Simulation summary

- rhombohedral vanadium sesquioxide, -2% uniaxial strain along [1-100]: PBE DOS within ~0.2 eV of EF 0.913 states/eV per atom, highest spin moment of any atom 1.042 μB, strain-induced change in total energy 2.282 meV atom⁻¹, longitudinal stress in uniaxial tension (+) or compression (−) -3.703 GPa [measured: unstrained V2O3 (R-3c): ordered moment = 1.2 μB (for V)]
- Al5P4As [Imm2], -2% uniaxial strain along [100]: r2SCAN atomic volume 20.8 Å^3/atom
- witherite (barium carbonate) [Pnma]: PW91 theoretical Eg (direct) 4.488 eV
- ZnSn₃O₄ [I4mm]: r2SCAN+rVV10 theoretical Eg (direct) 2.113 eV
- Ti₂V₄TaNbSi₈ [Amm2], -0.8% uniaxial strain along [100]: PBEsol atomic volume 14.0 Å^3/atom
- TaW₂MoSe₈ [Pmm2], +1% biaxial strain in the (010) plane: PBE+D3(BJ) a-axis lattice constant 3.351 Å, b-axis length 12.61 Å, c lattice constant 5.810 Å, mass density 8.632 g/cm3, average nearest-neighbor distance 2.548 Å, shortest center-to-vertex distance in the Se coordination polyhedron 2.542 Å
- RuCoNi₂ [R-3m]: PBEsol ΔEf 0.14 eV/atom
- Ti₂HfCN₂ [P3m1]: PBE+SOC theoretical electronic band gap 0.00 eV
- PtNiSn [P6₃/mmc], at 10 GPa: PBE electronic DOS g(EF) 0.448 states/eV per atom
- AlBN₂ [R3m], +2% biaxial strain in the (0001) plane: GW (G0W0@PBE) theoretical Eg (direct) 5.532 eV
- BiCuSeO [P4/nmm], at 10 GPa: PBEsol atomic volume 15.4 Å^3/atom
- Pb2HfTiO6 [P4/mmm]: r2SCAN atomic volume 13.1 Å^3/atom
- ordered PbSe₀.₅Te₀.₅ [P3m1]: PBEsol mass density 6.696 g/cm3, average nearest-neighbor distance 3.002 Å, a-axis lattice constant 5.280 Å, c lattice constant 6.379 Å, mean bond length between the Pb site and its 4 nearest neighbours 3.049 Å
- hexagonal boron nitride, at 3 GPa: GW (G0W0@PBE) theoretical electronic band gap 4.78 eV [measured: BN (h-BN, P63/mmc) at ambient pressure: band gap = 5.97 eV (approximate)]
- Hf₃Ta₃Al₆C₁₀ [P-3m1]: PBEsol ΔEf -0.46 eV/atom
- Nb₄Al₃C₆ [P6₃/mmc]: MACE-MPA-0 (machine-learned potential) atomic volume 11.4 Å^3/atom
- PtSnV₂Se₈ [P3m1]: LDA net magnetization 0.19 μ_B/atom
- ScNiP [F-43m]: r2SCAN ν (Hill average) 0.266, vL (polycrystal) 7.021 km/s, transverse elastic wave velocity in the polycrystal 3.965 km/s, θD from the mean sound velocity 531.5 K
- rocksalt strontium telluride, -1.6% biaxial strain in the (001) plane: r2SCAN (remark: without LO-TO splitting) top zone-centre optical mode 130 1/cm
- ScAg₂NiF₇ [Imma]: PBE+U atomic volume 14.5 Å^3/atom
- ordered Ge₀.₃Si₀.₇ [Cm], -2% biaxial strain in the (100) plane: LDA (remark: doubtful: the gap is so narrow that the bands may be inverted) me* 0.27 m_e
- ZrGeSi₄N₈ [Pm], +2% uniaxial strain along [001]: PBE strain-induced change in total energy 2.700 meV atom⁻¹, longitudinal stress in uniaxial tension (+) or compression (−) 3.695 GPa
- ordered Sc₀.₅Al₀.₅N [P4/mmm]: rVV10 atomic volume 10.3 Å^3/atom
- AlBNAs [R3m], on the lattice of AlBNP: PET-OMAD-S (machine-learned potential) (remark: without LO-TO splitting) top zone-centre optical mode 916 1/cm